Computed values

amorphous In-Ga-Zn-O (In:Ga:Zn = 3:1:2), O atom (bonded to 1 In, 1 Ga and 1 Zn at 1.85 to 2.06 Å), defect-free, quenched sample 3
functional: HSE06 on r2SCAN geometries
remark: such values missed their lab check; a learned potential made the glass
¹⁷O NMR quadrupolar coupling parameter C_Q: 5.38 MHz